Calculated properties

When P42/nmc HfO₂ containing 12.5 cation% Al, 6.25 cation% Ti and compensating vacancies on 3.12% of O sites (fully relaxed, single Hf₂₆Al₄Ti₂O₆₂ SQS) is calculated with LDA (remark: the same calculation in r2SCAN+rVV10 missed its lab check; the polar phase is strongly distorted; the tetragonal cell is distorted, and is tetragonal only on average), the energy above the polar orthorhombic phase (Pca2_1) is -47.0 meV per formula unit.
When antipolar orthorhombic (Pbca) ZrO2 with Ga on 6.25% of the cation sites and compensating vacancies on 1.56% of the O sites (stress-free, one quasi-random Zr30Ga2O63 cell) is calculated with LDA (remark: not checked against measurements), the energy above the polar orthorhombic phase (Pca2_1) is 3.1 meV per formula unit.
When Dy-substituted Pbca Hf₀.₅Zr₀.₅O₂ (antipolar orthorhombic), Dy/(all cations) = 18.8%, compensating O vacancy site fraction = 4.69% (fully relaxed, single Hf₁₃Zr₁₃Dy₆O₆₁ SQS) is calculated with LDA (remark: not checked against measurements; the polar phase is strongly distorted; a more distorted form of the stress-free polar phase is lower; the antipolar phase is strongly distorted; a more distorted form of the stress-free antipolar phase is lower), the energy above the polar orthorhombic phase (Pca2_1) is -22.2 meV per formula unit.
We ran r2SCAN on vacancy-compensated Y-doped HfO₂ (monoclinic, P21/c) with 18.8% Y on cation sites and 4.69% vacancies on O sites (fully relaxed, single Hf₂₆Y₆O₆₁ SQS) (remark: not checked against measurements; the polar phase is strongly distorted) and found that its energy above the polar orthorhombic phase (Pca2_1) is -17.3 meV per formula unit.
We ran PBEsol on antipolar Pbca-ZrO₂ with 12.5% of the host cations replaced by aluminum and 12.5% by tantalum (fully relaxed, single Zr₂₄Al₄Ta₄O₆₄ SQS) (remark: not checked against measurements) and found that its energy above the polar orthorhombic phase (Pca2_1) is 21.5 meV per formula unit.
When La/Ta co-doped orthorhombic Pbcn HfO₂ with 3.12% La and 3.12% Ta on the cation sites (fully relaxed, single Hf₃₀LaTaO₆₄ SQS) is calculated with LDA (remark: not checked against measurements), the energy above the polar orthorhombic phase (Pca2_1) is 108.6 meV per formula unit.
When HfO₂ in the tetragonal P42/nmc structure with Ni replacing 6.25% of the cations, charge-balanced by vacancies on 3.12% of the O sites (fully relaxed, single Hf₃₀Ni₂O₆₂ SQS) is calculated with r²SCAN+rVV10 (remark: this method missed its lab check; the tetragonal cell is distorted, and is tetragonal only on average), the energy above the polar orthorhombic phase (Pca2_1) is 11.7 meV per formula unit.
When cobalt-doped o-HfO₂ (Pbcn), dopant content 9.38% of cation sites, compensating oxygen-vacancy content 4.69% of oxygen sites (fully relaxed, single Hf₂₉Co₃O₆₁ SQS) is calculated with PBEsol (remark: not checked against measurements), the energy above the polar orthorhombic phase (Pca2_1) is 106.2 meV per formula unit.
We ran PBEsol on Ce-doped monoclinic (P21/c) ZrO₂ with 12.5% of the cation sites substituted, the dopants filling adjacent cation planes in turn, normal to the polar phase's c axis (σ = 0, Zr₂₈Ce₄O₆₄ supercell) (remark: not checked against measurements) and found that its energy above the polar orthorhombic phase (Pca2_1) is -25.9 meV per formula unit.
When P21/c-phase HfO₂ with 6.25% of cation sites La, 6.25% of cation sites Al and 3.12% of O sites vacant to compensate charge (fully relaxed, single Hf₂₈La₂Al₂O₆₂ SQS) is calculated with PBEsol (remark: not checked against measurements; the polar phase is strongly distorted), the energy above the polar orthorhombic phase (Pca2_1) is -30.9 meV per formula unit.
We ran LDA on antipolar orthorhombic (Pbca) Hf0.5Zr0.5O2 with Co on 3.12% of the cation sites and compensating vacancies on 1.56% of the O sites (stress-free, one quasi-random Zr16Hf15CoO63 cell) (remark: not checked against measurements) and found that its energy above the polar orthorhombic phase (Pca2_1) is -12.9 meV per formula unit.
When monoclinic (P21/c) HfO₂ in which Zr takes 50% of the metal sites by successively filling neighbouring metal planes normal to the a axis of the polar structure (σ = 0, Hf₁₆Zr₁₆O₆₄ supercell) is calculated with r2SCAN (remark: not checked against measurements), the energy above the polar orthorhombic phase (Pca2_1) is -55.8 meV per formula unit.
When (Y, Ta)-codoped t-ZrO₂ (P42/nmc) with dopants on 6.25% and 6.25% of cation sites, respectively (fully relaxed, single Zr₂₈Y₂Ta₂O₆₄ SQS) is calculated with LDA (remark: the same calculation in r2SCAN+rVV10 missed its lab check), the energy above the polar orthorhombic phase (Pca2_1) is 2.9 meV per formula unit.
When monoclinic (P21/c) HfO2 with uncompensated vacancies on 6.25% of the O sites (stress-free, Hf32O60 cell) is calculated with r²SCAN+rVV10 (remark: not checked against measurements), the energy above the polar orthorhombic phase (Pca2_1) is -30.6 meV per formula unit.
We ran r2SCAN on vacancy-compensated antipolar Pbca-ZrO₂ (6.25 cation% Gd, 3.12 cation% Ti, 1.56% of O sites vacant) (fully relaxed, single Zr₂₉Gd₂TiO₆₃ SQS) (remark: not checked against measurements) and found that its energy above the polar orthorhombic phase (Pca2_1) is -8.2 meV per formula unit.
We ran r2SCAN on monoclinic Hf₀.₅Zr₀.₅O₂ (P21/c) alloyed with Ti at 12.5% of the metal sites (fully relaxed, single Hf₁₄Zr₁₄Ti₄O₆₄ SQS) (remark: not checked against measurements) and found that its energy above the polar orthorhombic phase (Pca2_1) is -59.0 meV per formula unit.
When Y-substituted Pbca Hf₀.₅Zr₀.₅O₂ (6.25% of cation sites) carrying both compensating (1.56%) and uncompensated (3.12%) vacancies on the O sublattice (fully relaxed, single Hf₁₅Zr₁₅Y₂O₆₁ SQS) is calculated with HSE06 on r²SCAN+rVV10 geometries (remark: not checked against measurements), the energy above the polar orthorhombic phase (Pca2_1) is -5.4 meV per formula unit.
We ran HSE06 on r²SCAN+rVV10 geometries on Lu/Nb co-doped orthorhombic Pbcn HfO₂ with 12.5% Lu and 12.5% Nb on the cation sites (fully relaxed, single Hf₂₄Lu₄Nb₄O₆₄ SQS) (remark: not checked against measurements) and found that its energy above the polar orthorhombic phase (Pca2_1) is -20.7 meV per formula unit.
When vacancy-compensated Lu-doped Hf₀.₅Zr₀.₅O₂ (monoclinic, P21/c) with 12.5% Lu on cation sites and 3.12% vacancies on O sites (fully relaxed, single Hf₁₄Zr₁₄Lu₄O₆₂ SQS) is calculated with r2SCAN (remark: not checked against measurements), the energy above the polar orthorhombic phase (Pca2_1) is -37.6 meV per formula unit.
When monoclinic ZrO₂ (P21/c) alloyed with Ti at 3.12% of the metal sites (fully relaxed, single Zr₃₁TiO₆₄ SQS) is calculated with r²SCAN+rVV10 (remark: not checked against measurements), the energy above the polar orthorhombic phase (Pca2_1) is -35.5 meV per formula unit.
We ran HSE06 on r²SCAN+rVV10 geometries on (Y, Ta)-codoped t-Hf₀.₅Zr₀.₅O₂ (P42/nmc) with dopants on 3.12% and 3.12% of cation sites, respectively (fully relaxed, single Hf₁₅Zr₁₅YTaO₆₄ SQS) (remark: the same calculation in r2SCAN+rVV10 missed its lab check) and found that its energy above the polar orthorhombic phase (Pca2_1) is 49.1 meV per formula unit.
We ran r²SCAN+rVV10 on P21/c ZrO₂ with 12.5% of the cations replaced by In and 12.5% by Nb (fully relaxed, single Zr₂₄In₄Nb₄O₆₄ SQS) (remark: not checked against measurements) and found that its energy above the polar orthorhombic phase (Pca2_1) is -22.2 meV per formula unit.
When Mg-substituted Pbca Hf₀.₅Zr₀.₅O₂ (antipolar orthorhombic), Mg/(all cations) = 3.12%, compensating O vacancy site fraction = 1.56% (fully relaxed, single Zr₁₆Hf₁₅MgO₆₃ SQS) is calculated with r²SCAN+rVV10 (remark: not checked against measurements), the energy above the polar orthorhombic phase (Pca2_1) is -13.4 meV per formula unit.
When antipolar orthorhombic (Pbca) HfO2 with Al on 12.5% of the cation sites and compensating vacancies on 3.12% of the O sites, with the dopants clustered on neighbouring sites (σ = 0, Hf₂₈Al₄O₆₂ supercell) is calculated with HSE06 on r²SCAN+rVV10 geometries (remark: not checked against measurements), the energy above the polar orthorhombic phase (Pca2_1) is 1.0 meV per formula unit.